DFT results

| formula | space group | functional | volume per atom [Å³/atom] |
|---|---|---|---|
| Mo₄CoGaSe₇S | #160 | GGA-PBEsol | 19 |